Within HSE06 on r2SCAN geometries, an O atom (bonded to 1 Ga and 3 Zn; 4.00 Å from the defect) at an O vacancy holding two H (charge 0; as two H on metals; the missing O was bonded to 2 In and 1 Zn; nearest metals In at 2.0 Å, Zn at 2.1 Å, In at 2.1 Å, Zn at 3.6 Å and Zn at 3.6 Å) in low-density non-crystalline InGaZnO₄ (mass density 5.53 g/cm³) (remark: such values missed their lab check; a learned potential made the glass) is found to have a quadrupole coupling C_Q of ¹⁷O of 2.93 MHz.
Within HSE06 on r2SCAN geometries, an O atom (bonded to 3 In at 2.09 to 2.10 Å) in amorphous In-Ga-Zn oxide (In:Ga:Zn = 5:1:6) (defect-free, quenched sample 3) (remark: such values missed their lab check; a learned potential made the glass) is found to have a quadrupole coupling C_Q of ¹⁷O of 5.00 MHz.
Within r2SCAN, an O atom (bonded to 1 In and 3 Zn at 1.97 to 2.07 Å) in non-crystalline In-Zn oxide of metal composition In:Zn = 1:2 (defect-free quenched configuration #1) (remark: such values missed their lab check; a learned potential made the glass; the sign means little, as η is near 1) is found to have a quadrupole coupling C_Q of ¹⁷O of 2.50 MHz and a field-gradient asymmetry η of 0.95.
Within r2SCAN, an O atom (bonded to 1 In and 2 Ga; 3.71 Å from the defect) at an O vacancy (charge 0; the missing O was bonded to 1 In and 2 Ga; nearest metals In at 1.4 Å, Ga at 2.0 Å, Ga at 2.5 Å, Zn at 3.5 Å and Ga at 3.5 Å) in In-Ga-Zn oxide (amorphous, 2:3:1 metal atomic ratio) (remark: such values missed their lab check; a learned potential made the glass) is found to have a quadrupole coupling C_Q of ¹⁷O of 3.58 MHz and a field-gradient asymmetry η of 0.44.
Within HSE06 on r2SCAN geometries, an O atom (bonded to 2 In and 1 Zn; 3.17 Å from the defect) at interstitial H (charge -1; as a hydroxyl; nearest metals Zn at 2.7 Å, In at 2.8 Å, In at 2.8 Å, In at 2.8 Å and Zn at 2.9 Å) in amorphous In-Ga-Zn oxide (In:Ga:Zn = 5:1:3) (remark: such values missed their lab check; a learned potential made the glass; it may ionize in a larger cell; metals trap two of the electrons, and in HSE06 such forms are almost never as stable as charge +1; includes a lasting rearrangement of the glass) is found to have a quadrupole coupling C_Q of ¹⁷O of 4.59 MHz.
Within LAK on r2SCAN geometries, an O atom (bonded to 2 Ga and 2 Zn; 3.34 Å from the defect) at an O vacancy (charge +2; the missing O was bonded to 1 In, 1 Ga and 2 Zn; nearest metals In at 2.4 Å, Zn at 2.5 Å, Zn at 2.8 Å, Ga at 3.0 Å and Ga at 3.3 Å) in In-Ga-Zn oxide (amorphous, 1:3:2 metal atomic ratio) (remark: such values missed their lab check; a learned potential made the glass) is found to have a quadrupole coupling C_Q of ¹⁷O of -3.29 MHz.
Within LAK on r2SCAN geometries, an O atom (bonded to 4 Ga; 3.22 Å from the defect) at an O vacancy (charge 0; the missing O was bonded to 3 Ga; nearest metals Ga at 1.6 Å, Ga at 1.6 Å, Ga at 1.9 Å, Ga at 3.4 Å and Ga at 3.5 Å) in non-crystalline Ga₂O₃ (remark: such values missed their lab check; a learned potential made the glass) is found to have a quadrupole coupling C_Q of ¹⁷O of 2.13 MHz.
Within HSE06 on r2SCAN geometries, an O atom (bonded to 4 Zn; 3.55 Å from the defect) at interstitial H (charge +1; as a hydroxyl; nearest metals Zn at 2.3 Å, Zn at 2.4 Å, Zn at 2.5 Å, Zn at 2.6 Å and Zn at 2.7 Å) in non-crystalline In-Zn oxide of metal composition In:Zn = 1:3 (remark: such values missed their lab check; a learned potential made the glass) is found to have a quadrupole coupling C_Q of ¹⁷O of 2.23 MHz.
Within HSE06 on r2SCAN geometries, an O atom (bonded to 3 In and 1 Ga at 1.90 to 2.32 Å) in In-Ga-Zn oxide (amorphous, 2:1:1 metal atomic ratio) (defect-free quenched configuration #5) (remark: such values missed their lab check; a learned potential made the glass; the sign means little, as η is near 1) is found to have a quadrupole coupling C_Q of ¹⁷O of 1.51 MHz.
An O atom (bonded to 2 In and 1 Ga; to 1 In and 2 Ga without the defect; 3.68 Å from the defect) at an O vacancy (charge +2; the missing O was bonded to 1 In and 2 Ga; nearest metals Ga at 2.3 Å, Ga at 2.4 Å, In at 2.4 Å, Ga at 3.1 Å and Ga at 3.1 Å) in amorphous In-Ga oxide (In:Ga = 2:1) was studied in LAK on r2SCAN geometries (remark: such values missed their lab check; a learned potential made the glass; the structure isn't a minimum in HSE06; includes a lasting rearrangement of the glass), where its quadrupole coupling C_Q of ¹⁷O equals 5.47 MHz.
Within LAK on r2SCAN geometries, an O atom (bonded to 2 In and 1 Zn; 3.72 Å from the defect) at interstitial H (charge +1; as a hydroxyl; nearest metals Zn at 2.4 Å, In at 2.5 Å, In at 2.6 Å, In at 2.7 Å and In at 2.7 Å) in In-Ga-Zn oxide (amorphous, 4:1:1 metal atomic ratio) (remark: such values missed their lab check; a learned potential made the glass) is found to have a quadrupole coupling C_Q of ¹⁷O of 4.04 MHz.
An O atom (bonded to 2 Ga and 1 Zn; 3.05 Å from the defect) at an O vacancy holding two H (charge +2; as one H on metal and a hydroxyl; the missing O was bonded to 3 Ga; nearest metals Ga at 1.6 Å, Ga at 2.0 Å, Ga at 2.3 Å, Zn at 3.1 Å and Ga at 3.2 Å) in non-crystalline Ga-Zn oxide of metal composition Ga:Zn = 2:1 was studied in LAK on r2SCAN geometries (remark: such values missed their lab check; a learned potential made the glass), where its quadrupole coupling C_Q of ¹⁷O equals 4.38 MHz.
Within HSE06 on r2SCAN geometries, an O atom (bonded to 3 In and 1 Zn; 3.11 Å from the defect) at an O vacancy holding one H (charge +1; as H on metal; the missing O was bonded to 2 In and 1 Ga; nearest metals In at 2.0 Å, In at 2.4 Å, Ga at 2.4 Å, Ga at 3.2 Å and Zn at 3.5 Å) in amorphous In-Ga-Zn oxide (In:Ga:Zn = 3:1:2) (remark: such values missed their lab check; a learned potential made the glass) is found to have a quadrupole coupling C_Q of ¹⁷O of 4.39 MHz.
Within HSE06 on r2SCAN geometries, an O atom (bonded to 3 In; 3.20 Å from the defect) at an O vacancy (charge 0; the missing O was bonded to 4 In; nearest metals In at 2.1 Å, In at 2.2 Å, In at 2.6 Å, In at 2.7 Å and Zn at 3.3 Å) in amorphous In-Zn oxide (In:Zn = 5:1) (remark: such values missed their lab check; a learned potential made the glass; the structure isn't a minimum in HSE06) is found to have a quadrupole coupling C_Q of ¹⁷O of 6.14 MHz.
An O atom (bonded to 3 In and 1 Zn; 3.15 Å from the defect) at interstitial H (charge -1; as H on metal; nearest metals In at 1.8 Å, In at 2.0 Å, Ga at 2.1 Å, In at 2.6 Å and In at 3.5 Å) in In-Ga-Zn oxide (amorphous, 4:2:3 metal atomic ratio) was studied in LAK on r2SCAN geometries (remark: such values missed their lab check; a learned potential made the glass; usually not the lowest form at this charge), where its quadrupole coupling C_Q of ¹⁷O equals 2.07 MHz.
Within HSE06 on r2SCAN geometries, an O atom (bonded to 2 In and 2 Zn at 1.93 to 2.45 Å) in In-Ga-Zn oxide (amorphous, 1:1:2 metal atomic ratio) (defect-free quenched configuration #6) (remark: such values missed their lab check; a learned potential made the glass) is found to have a quadrupole coupling C_Q of ¹⁷O of -3.65 MHz.